Computed values

1. loss of one H atom from adsorbed AlHCl2 to the Ru(0001) surface, leaving AlCl2* and H*: harmonic transition-state theory on r2SCAN+rVV10//rev-vdW-DF2 (remark: the same calculation in rev-vdW-DF2 missed its lab check on barriers) log10(k_1/s⁻¹), forward step, T = 200 °C 12.7, log10(k_1/s⁻¹), forward step, T = 300 °C 12.8, log10(k_1/s⁻¹), forward step, T = 400 °C 13.0, log10 of the backward rate constant in site⁻¹ s⁻¹ at 300 °C and unit coverages 13.1, log₁₀ of the surface reaction probability per collision from the gas phase at 300 °C 0.0
2. surface reaction CH2CCH2(ads) + O(ads) → CH2CCH(ads) + OH(ads) on Mo(321): harmonic transition-state theory on rev-vdW-DF2 (remark: this method missed its lab check on barriers) log10 k_fwd (s⁻¹ per site, unit coverages) at 200 °C 2.0, log10 k_fwd (s⁻¹ per site, unit coverages) at 300 °C 4.0, log10 k_fwd (s⁻¹ per site, unit coverages) at 400 °C 5.3, log10 of the backward rate constant in site⁻¹ s⁻¹ at 300 °C and unit coverages 3.8